Simulation summary

Calculations on the (110) surface of NbCrN (space group P4/nmm) (10.6 Å film) with DFT-r2SCAN yield a work function of 3.72 eV.

With SOGGA, we obtain for the (101) surface of Sr3Au2Sn (space group P4/mmm) (14.4 Å film) a work function of 3.13 eV.

Calculations on the (001) surface of epsilon-FeSi (space group P213) (8.8 Å film) with DFT-PBEsol (remark: doubtful) yield a work function of 4.56 eV.

Calculations on CrLi2NaO4 (100) (space group I-42m) (film thickness 10.0 Å) with WC yield a work function of 4.00 eV.

With DFT-HSE06, we obtain for the (010) surface of RuCo5Al6 (space group Cmmm) (18.1 Å film) a work function of 4.67 eV.

With WC, we obtain for MoWNb (110) (space group C2/m) (film thickness 7.8 Å) a work function of 4.06 eV.

With DFT (LDA), we obtain for Ni2Co6Fe (110) (space group Immm) (film thickness 9.3 Å) a work function of 4.29 eV.

With DFT (LDA), we obtain for the (100) surface of MgAg2Cu (space group I4/mmm) (10.0 Å film) a work function of 4.32 eV.

Calculations on the (100) surface of ReGa3 (space group P42/mnm) (6.5 Å film) with DFT-r2SCAN yield a work function of 4.29 eV.

Calculations on the (110) surface of Fe2CoPt2Ni (space group P4mm) (3.7 Å film) with DFT-PBEsol yield a work function of 5.02 eV.

Calculations on the (10-10) face of triiron aluminide (Fe3Al) (space group P6_3/mmc) (film thickness 8.8 Å) with DFT-r2SCAN yield a work function of 4.51 eV.

Calculations on ZnAgYLa (110) (space group F-43m) (film thickness 12.9 Å) with r2SCAN+SOC yield a work function of 3.14 eV.